BuNH2 adsorbed on amorphous SiO2 with 2.1 OSiMe3 and 2.1 OH per nm², intact molecule, surface coverage 0.69 nm^-2
functional: r2SCAN+rVV10
remark: not checked against measurements; distant slab atoms move, so it may depend on the cell's size; one small patch, and a learned potential made the glass; the surface is metastable, as it has a lower form
adsorption energy (negative if bound): -1.00 eV

O2 adsorbed on Ir(111) precovered with 1.2 (EtCp) per nm², 1.61 nm² cell
functional: rev-vdW-DF2
shortest bond from adsorbate O to surface Ir: 1.98 Å
O-O bond length within the adsorbate: 1.44 Å

He + Pd system (two neutral atoms in free space), lowest state found, head-on (180° c.m. scattering), c.m. energies
functional: scalar-relativistic Hartree-Fock
remark: not checked against measurements
distance of closest approach (at 1 eV): 1.629 Å
distance of closest approach (at 3 eV): 1.354 Å
distance of closest approach (at 10 eV): 1.092 Å
distance of closest approach (at 30 eV): 0.860 Å
distance of closest approach (at 100 eV): 0.622 Å
distance of closest approach (at 300 eV): 0.4409 Å

wurtzite ZnO with Mg on 66.7% of the cation sites, (0001) film at 0% biaxial strain, one quasi-random Mg32Zn16O48 cell, lowest unconstrained path found for polarization reversal in 48 formula units
functional: DFT-PBEsol
remark: not checked against measurements
switching barrier: 53.5 meV per formula unit

nitrogen-doped polar orthorhombic ZrO₂ (space group Pca2_1), N on 6.25% of anion sites, compensating V_O on 3.12% of O sites, Zr₃₂O₅₈N₄ supercell, cell shape and volume relaxed to zero stress
functional: r2SCAN+rVV10
remark: not checked against measurements; the polar phase is strongly distorted; a more distorted form of the stress-free polar phase is lower
lattice constant a: 5.221 Å
lattice constant b: 5.086 Å
lattice constant c: 5.110 Å

e + MoS → Mo+ + S- + e (ion-pair production, gas phase)
functional: PBE0-D3(BJ)//ωB97X-D3(BJ)
remark: not checked against measurements
thermochemical threshold energy at 0 K: 8.80 eV

TiN (Fm-3m), free-standing 1.19 nm diameter [100] nanowire, 50 atoms per repeat, as Ti25N25, 300 K, current along the wire
functional: RPBE on rescaled r2SCAN geometries
remark: not checked against measurements
ballistic conductance (Fermi level shifted by -0.2 eV): 14.6 G₀
ballistic conductance (Fermi level shifted by -0.1 eV): 15.2 G₀
ballistic conductance (Fermi level shifted by +0.1 eV): 15.3 G₀
ballistic conductance (Fermi level shifted by +0.2 eV): 14.1 G₀

Mo (No. 229), Mo-site Ir impurity at the edge dislocation (b = 1/2⟨111⟩), 1/2⟨111⟩(110) slip system, dislocation line along ⟨112⟩, one defect every 7.7 Å along the dislocation
functional: DFT-PBEsol
remark: the same calculation in r2SCAN missed its lab check in other metals
binding energy to the dislocation (positive if they attract): 1.04 eV

amorphous In-Ga-Zn oxide (In:Ga:Zn = 4:1:1), Ga atom (bonded to 4 O; 2.71 Å from the defect) at an O vacancy holding one H (charge -1; as H on metal; the missing O was bonded to 3 In and 1 Ga; nearest metals In at 1.6 Å, In at 1.7 Å, In at 2.5 Å, In at 3.3 Å and In at 3.4 Å)
functional: HSE06 on r2SCAN geometries
remark: such values missed their lab check; a learned potential made the glass; it may ionize in a larger cell; metals trap two of the electrons, and in HSE06 such forms are almost never as stable as charge +1
quadrupole coupling C_Q of ⁷¹Ga: 22.8 MHz

bare GaN(10-10), Cl atom (bonded to Ga of the surface) of the adsorbed product of the step HfCl4 → HfCl3* + Cl*, coverage 1.01 per nm²
functional: PBEsol ΔSCF on r2SCAN+rVV10 geometries
remark: not checked against measurements; the product may have lower forms
core-level Cl 2p3/2 binding-energy shift (relative to Cl bonded to Hf in gaseous HfCl4): -2.99 eV

an adatom of Sc on free-standing monolayer h-BN
functional: r2SCAN+rVV10
remark: the conduction band edge is a weakly bound state; such values missed their lab check
transition level below conduction band (+2/+1): 6.54 eV
transition level below conduction band (+1/0): 3.18 eV

P + Cl system (two neutral atoms in free space), lowest electronic state obtained, classical binary collision, repulsive part of the potential only, energy in the centre-of-mass frame
functional: scalar-relativistic MP2
remark: not checked against measurements
momentum-transfer cross section (at 100 eV): 3.23 Å²
momentum-transfer cross section (at 300 eV): 1.77 Å²
momentum-transfer cross section (at 1000 eV): 0.772 Å²
momentum-transfer cross section (at 3000 eV): 0.326 Å²

Si0.5Ge0.5(100)-(2×1), with one H on each dimer atom, etch step (*Si)2(*SiH)GeH + HCl(g) → (*Si)(*SiH)GeHCl + *SiH (HCl breaking the Ge-Si back bond), at a site where one Ge atom starts bonded to H at 1.54, Si at 2.40, Si at 2.41, Si at 2.44 Å, 1.22 nm² cell
functional: r2SCAN+rVV10
remark: not checked against measurements; one random arrangement of the alloy; other bonds change too
reaction energy (from the separated reactants to the product): 1.61 eV

Ru(0001) slab with a SiH adsorbate layer, periodic surface cell of 1.02 square nanometres
functional: rev-vdW-DF2
mean formation energy per adsorbate (1.0 per nm², against SiH4(g) and H2(g)): -1.64 eV
mean formation energy per adsorbate (5.9 per nm², against SiH4(g) and H2(g)): -1.80 eV
mean formation energy per adsorbate (7.9 per nm², against SiH4(g) and H2(g)): -1.77 eV
mean formation energy per adsorbate (9.8 per nm², against SiH4(g) and H2(g)): -1.74 eV
mean formation energy per adsorbate (11.8 per nm², against SiH4(g) and H2(g)): -1.63 eV
mean formation energy per adsorbate (13.8 per nm², against SiH4(g) and H2(g)): -1.35 eV

amorphous In-Ga-Zn oxide (In:Ga:Zn = 1:3:6), O atom (bonded to 1 In and 3 Zn at 1.93 to 2.21 Å), defect-free, quenched sample 3
functional: r2SCAN with semicore states
remark: such values missed their lab check; a learned potential made the glass
quadrupole coupling C_Q of ¹⁷O: 2.30 MHz

S + Xe system (two neutral atoms in free space), zero of energy at infinitely separated atoms, lowest electronic state obtained
functional: scalar-relativistic PBE0
remark: not checked against measurements
interaction energy (0.6 Å apart): 928.7 eV
interaction energy (0.7 Å apart): 561.7 eV
interaction energy (0.8 Å apart): 357.4 eV
interaction energy (0.9 Å apart): 240.1 eV
interaction energy (1 Å apart): 164.9 eV
interaction energy (1.1 Å apart): 113.7 eV

wurtzite AlN (No. 186), germanium substituting for nitrogen (Ge(N)), spin state with total moment 2 μB for defect charge +3 and 3 μB for defect charge +2
functional: HISS
remark: one charge is never the lowest (negative U); a lower electronic state was found; such values missed their lab check
relaxation energy (charge +3, from the geometry of charge +2): 1.21 eV
relaxation energy (charge +2, from the geometry of charge +3): 2.85 eV

a-InGaZnO (In:Ga:Zn = 2:1:1), O atom (bonded to 2 In, 1 Ga and 1 Zn at 1.92 to 2.56 Å), defect-free quenched configuration #1
functional: LAK on r2SCAN geometries
remark: such values missed their lab check; a learned potential made the glass
quadrupole coupling C_Q of ¹⁷O: 3.44 MHz

(CH₃)₃CNH₂ on Al-terminated Al₃Ta(110)
functional: rev-vdW-DF2
remark: this method missed its lab check
adsorption energy (negative if bound): -1.17 eV
formation energy (against CH4(g), NH3(g) and H2(g)): 1.43 eV

the reaction Mo((CH3)3CN)2(NH)* → Mo((CH3)3CN)2N* + H* on Mo/N-terminated β-Mo2N(001)
functional: optB88-vdW//rev-vdW-DF2
remark: the same calculation in rev-vdW-DF2 missed its lab check; the program warned about an electronic state
activation barrier from the adsorbed reactant: 1.21 eV

Si(111) with an on-top H monolayer (one per top Si) in which Cl replaces H at an areal density of 0.9 nm⁻², recoil ejection of SiCl from the surface, SiCl group with 3 Si–Si bonds to the solid and its Si at 2.09 Å below the outermost atom, launched as a whole with 9.622 eV along the outward normal, 1.15 nm² surface cell, T = 0 K, single trajectory
functional: r2SCAN molecular dynamics
largest displacement in the slab (as the SiCl comes clear): 0.29 Å

dissociative electron attachment to gas-phase MoO₂F₂ yielding F⁻ and MoO₂F
functional: ωB97M-V//ωB97X-D3(BJ)
remark: not checked against measurements
thermochemical threshold energy at 0 K: 2.22 eV

Rh(111)/Pca2_1-Hf₀.₅Zr₀.₅O₂(111)/Rh(111) junction in short circuit, 6 cation planes thick, ordered alloy, fcc Rh strained to fit the film, abrupt single-domain model, polarization counted from cubic fluorite, polarized from bottom to top, with one O vacancy just under cation plane 6 from the bottom (by its place in the cubic fluorite), on a site that is threefold in the bulk, one per 45 Å², neutral cell
functional: PBEsol with a finer k-mesh on r2SCAN+rVV10 geometries
remark: not checked against measurements
vacancy formation energy (relative to O2 at 0 K, uncorrected): 4.38 eV

gaseous MnI(CO)3, name: tricarbonyliodomanganese
functional: binary-encounter-Bethe (BEB) theory on Hartree-Fock orbitals with an ωB97M-V threshold
remark: not checked against measurements; its ionization threshold is unsure; Hartree-Fock's electronic state may differ from DFT's; a ground state's spin is unsure
electron-impact ionization rate coefficient (Maxwellian electrons, kT = 2 eV): 7.4e-16 m³/s
electron-impact ionization rate coefficient (Maxwellian electrons, kT = 3 eV): 4.7e-15 m³/s
electron-impact ionization rate coefficient (Maxwellian electrons, kT = 5 eV): 2.4e-14 m³/s
electron-impact ionization rate coefficient (Maxwellian electrons, kT = 10 eV): 1.1e-13 m³/s

amorphous InGaZnO4 of low density (4.75 g/cm³), Zn atom (neighbours O at 1.89, 1.94, 1.96 and 2.07 Å; nearest metal In at 3.05 Å; 4.71 Å from the defect) at an O vacancy (charge +1; the missing O was bonded to 2 In and 1 Ga; nearest metals Ga at 1.8 Å, In at 2.1 Å, Zn at 3.3 Å, In at 3.5 Å and In at 3.7 Å)
functional: HSE06 on r2SCAN geometries
remark: a learned potential made the glass; this form is never the stable one in HSE06
net s spin on the atom (in its PAW sphere): 0.002 electrons
net p spin on the atom (in its PAW sphere): 0.002 electrons
net d spin on the atom (in its PAW sphere): 0.001 electrons

pristine W(110), ordered monolayer of the carboxylic acid C13H10O2 (R-COOH → RCOO* + ½ H2, R = biphenyl-4-yl), molecules packed at 4.04 per nm², 2 to a cell
functional: r2SCAN+rVV10 on rev-vdW-DF2 geometries
remark: this kind of calculation missed its lab check; such changes were mostly too negative
change in work function on coating: -2.04 eV

Cu substituting for Ti in amorphous TiB₂, site-averaged
functional: DFT-r2SCAN
remark: not checked against measurements; a learned potential made the glass; some hops differ from the host atom's; sites were chosen for an easy hop of the host's atom
binding energy to a neighbouring Ti vacancy (positive if they attract): 0.02 eV
activation energy of the vacancy hop relative to Ti's own (barrier difference less binding): -1.33 eV

amorphous In-Ga-Zn oxide (In:Ga:Zn = 2:2:1), Ga atom (bonded to 4 O at 1.83 to 1.93 Å), defect-free, quenched sample 1
functional: r2SCAN with semicore states
remark: such values missed their lab check; a learned potential made the glass
quadrupole coupling C_Q of ⁷¹Ga: 22.1 MHz

adlayer of Cp on Si-terminated tetragonal MoSi2(112), periodic surface cell of 1.65 square nanometres
functional: RPBE//rev-vdW-DF2
remark: not checked against measurements; the surface itself rearranges
mean formation energy per adsorbate (5.4 per nm², against CH4(g) and H2(g)): 7.46 eV

4H-SiC, arsenic-carbon pair (As(Si)–C(Si)), 4H polytype, charge +1, C1 symmetry, local vibrational mode: the 3rd highest of 6 found about its light atoms, mostly of atoms other than the defect's C, in a phonon gap
functional: DFT-r2SCAN
remark: its lab check passed, but had no case like this; the defect has a further local mode, which wasn't calculated
isotope shift of the harmonic wavenumber (¹³C in place of ¹²C at the defect's C): -0.4 cm-1

SrHfO₃ perovskite, epitaxial (111) film, in-plane biaxial strain of 0%, orthorhombic Pnma
functional: r2SCAN+rVV10
remark: not checked against measurements
share of O in the valence band edge: 0.93
share of Hf in the conduction band edge: 0.83
share of Sr in the conduction band edge: 0.11
share of O in the conduction band edge: 0.06

gas-phase ion-pair formation e⁻ + HfCp(NH2)3 → Hf(NH2)3⁺ + Cp⁻ + e⁻
functional: B2GP-PLYP-D3(BJ)//ωB97X-D3(BJ)
remark: not checked against measurements
thermochemical threshold energy at 0 K: 8.44 eV